| Compound | Case | Theory | Remark | Result |
|---|---|---|---|---|
| Si-doped antipolar orthorhombic Pbca Hf0.5Zr0.5O2 with 12.5% of the cation sites occupied by Si | fully relaxed, single Hf14Zr14Si4O64 SQS | r²SCAN+rVV10 | - | average effective coordination number of O 2.8; mean interatomic distance from O to its bonded neighbors 2.023 Å |
| Zn/O co-substituted B1-GaN (Zn on 2.08% of cation sites, O on 2.08% of anion sites) | fully relaxed, single Ga47ZnN47O SQS | r²SCAN+rVV10 | - | average effective coordination number of O 6.0; mean interatomic distance from O to its bonded neighbors 2.166 Å |
| polar orthorhombic (Pca21) Hf0.5Zr0.5O2 with Sc on 12.5% of the cation sites and compensating vacancies on 3.12% of the O sites | (001) film, εxx = εyy = -2%, single SQS cell (Hf14Zr14Sc4O62) | r²SCAN+rVV10 | the polar phase is strongly distorted | average effective coordination number of O 3.5; mean interatomic distance from O to its bonded neighbors 2.121 Å |
| polar orthorhombic (Pca21) Hf0.5Zr0.5O2 with Mg on 3.12% of the cation sites and compensating vacancies on 1.56% of the O sites | (111) film, εxx = εyy = -1%, single SQS cell (Zr16Hf15MgO63) | r²SCAN+rVV10 | - | average effective coordination number of O 3.4; mean interatomic distance from O to its bonded neighbors 2.128 Å |
| wurtzite Al0.67Sc0.33N with C on 4.17% of the anion sites and O on 4.17% of the anion sites | stress-free, one quasi-random Al32Sc16C2N44O2 cell | r²SCAN+rVV10 | - | average effective coordination number of O 3.6; mean interatomic distance from O to its bonded neighbors 1.954 Å; average effective coordination number of C 4.1; mean interatomic distance from C to its bonded neighbors 2.003 Å |
| polar orthorhombic (Pca21) Hf0.5Zr0.5O2 with Gd on 6.25% of the cation sites and compensating vacancies on 1.56% of the O sites | (111) film, εxx = εyy = -3%, single SQS cell (Hf15Zr15Gd2O63) | r²SCAN+rVV10 | - | average effective coordination number of O 3.4; mean interatomic distance from O to its bonded neighbors 2.119 Å |
| antipolar orthorhombic (Pbca) Hf0.5Zr0.5O2 with Sc on 6.25% of the cation sites and compensating vacancies on 1.56% of the O sites | clamped to the polar phase's (111) plane at +3% biaxial strain, in its own lowest orientation, one quasi-random Hf15Zr15Sc2O63 cell | r²SCAN+rVV10 | - | average effective coordination number of O 3.4; mean interatomic distance from O to its bonded neighbors 2.155 Å |
| tetragonal (P42/nmc) ZrO2 with Ga on 6.25% of the cation sites and Ta on 6.25% of the cation sites | stress-free, one quasi-random Zr28Ga2Ta2O64 cell | r²SCAN+rVV10 | - | average effective coordination number of O 3.0; mean interatomic distance from O to its bonded neighbors 2.108 Å |
| polar orthorhombic (Pca21) Hf0.5Zr0.5O2 with Zn on 3.12% of the cation sites and compensating vacancies on 1.56% of the O sites | (001) film at -2% biaxial strain, one quasi-random Zr16Hf15ZnO63 cell | r²SCAN+rVV10 | - | average effective coordination number of O 3.4; mean interatomic distance from O to its bonded neighbors 2.118 Å |
| zinc blende Al0.67Sc0.33N with O on 12.5% of the anion sites and compensating vacancies on 4.17% of the cation sites | fully relaxed, single Al30Sc16N42O6 SQS | r²SCAN+rVV10 | - | average effective coordination number of O 2.6; mean interatomic distance from O to its bonded neighbors 1.871 Å |
| tetragonal (P42/nmc) HfO2 with Al on 6.25% of the cation sites and P on 6.25% of the cation sites | stress-free, one quasi-random Hf28Al2P2O64 cell | r²SCAN+rVV10 | the tetragonal cell is distorted, and is tetragonal only on average | average effective coordination number of O 2.9; mean interatomic distance from O to its bonded neighbors 2.029 Å |
| Ce-doped antipolar orthorhombic Pbca Hf0.5Zr0.5O2 with 6.25% of the cation sites occupied by Ce | epitaxial constraint: polar phase (111), biaxial strain +2%, orientation of lowest energy for this phase, 1 SQS, Hf15Zr15Ce2O64 | r²SCAN+rVV10 | - | average effective coordination number of O 3.4; mean interatomic distance from O to its bonded neighbors 2.162 Å |
| Hf0.5Zr0.5O2:Ti (3.12 cat%) in the monoclinic P21/c phase | fully relaxed, single Zr16Hf15TiO64 SQS | r²SCAN+rVV10 | - | average effective coordination number of O 3.4; mean interatomic distance from O to its bonded neighbors 2.130 Å |
| Hf0.5Zr0.5O2 + 18.8 at.% Bi (cation basis), orthorhombic Pbca, antipolar, with 4.69% of O sites empty to balance the dopant charge | fully relaxed, single Hf13Zr13Bi6O61 SQS | r²SCAN+rVV10 | - | average effective coordination number of O 3.3; mean interatomic distance from O to its bonded neighbors 2.148 Å |
| antipolar orthorhombic (Pbca) ZrO2 with Ta on 3.12% of the cation sites and N on 1.56% of the anion sites | stress-free, one quasi-random Zr31TaO63N cell | r²SCAN+rVV10 | - | average effective coordination number of O 3.4; mean interatomic distance from O to its bonded neighbors 2.145 Å |
| polar orthorhombic (Pca21) Hf0.5Zr0.5O2 with Ga on 12.5% of the cation sites and compensating vacancies on 3.12% of the O sites | (111) film at 0% biaxial strain, one quasi-random Hf14Zr14Ga4O62 cell | r²SCAN+rVV10 | - | average effective coordination number of O 3.2; mean interatomic distance from O to its bonded neighbors 2.102 Å |
| wurtzite Zn0.67Mg0.33O doped with Zr (4.17% of cation sites), charge-compensated by cation vacancies (4.17% of cation sites) | fully relaxed, single Zn28Mg16Zr2O48 SQS | r²SCAN+rVV10 | - | average effective coordination number of O 3.8; mean interatomic distance from O to its bonded neighbors 1.974 Å |
| polar orthorhombic (Pca21) Hf0.5Zr0.5O2 with Y on 6.25% of the cation sites and compensating vacancies on 1.56% of the O sites | (001) film at -2% biaxial strain, one quasi-random Hf15Zr15Y2O63 cell | r²SCAN+rVV10 | - | average effective coordination number of O 3.4; mean interatomic distance from O to its bonded neighbors 2.124 Å |
| P42/nmc tetragonal Hf0.5Zr0.5O2 containing 6.25% silicon on the metal sites | epitaxial constraint: polar phase (111), biaxial strain +1%, orientation of lowest energy for this phase, 1 SQS, Hf15Zr15Si2O64 | r²SCAN+rVV10 | the tetragonal cell is distorted, and is tetragonal only on average | average effective coordination number of O 3.0; mean interatomic distance from O to its bonded neighbors 2.067 Å |
| Ti-doped antipolar orthorhombic Pbca Hf0.5Zr0.5O2 with 6.25% of the cation sites occupied by Ti | epitaxial constraint: polar phase (001), biaxial strain 0%, orientation of lowest energy for this phase, 1 SQS, Hf15Zr15Ti2O64 | r²SCAN+rVV10 | - | average effective coordination number of O 3.4; mean interatomic distance from O to its bonded neighbors 2.129 Å |
| monoclinic (P21/c) ZrO2 with Al on 6.25% of the cation sites and Ta on 6.25% of the cation sites | clamped to the polar phase's (001) plane at +2% biaxial strain, in its own lowest orientation, one quasi-random Zr28Al2Ta2O64 cell | r²SCAN+rVV10 | - | average effective coordination number of O 3.3; mean interatomic distance from O to its bonded neighbors 2.115 Å |
| P42/nmc tetragonal Hf0.5Zr0.5O2 containing 6.25% titanium on the metal sites | fully relaxed, single Hf15Zr15Ti2O64 SQS | r²SCAN+rVV10 | - | average effective coordination number of O 3.1; mean interatomic distance from O to its bonded neighbors 2.118 Å |
| t-phase Hf0.5Zr0.5O2 (P42/nmc) with 6.25% Mg (cation-site basis) and 3.12% compensating O vacancies (O-site basis) | fully relaxed, single Hf15Zr15Mg2O62 SQS | r²SCAN+rVV10 | - | average effective coordination number of O 3.4; mean interatomic distance from O to its bonded neighbors 2.139 Å |
| HfO2 (polar orthorhombic, Pca2_1) co-doped with Al on 12.5% and Si on 6.25% of cation sites, with charge-compensating vacancies on 3.12% of the O sublattice | fully relaxed, single Hf26Al4Si2O62 SQS | r²SCAN+rVV10 | - | average effective coordination number of O 2.9; mean interatomic distance from O to its bonded neighbors 2.030 Å |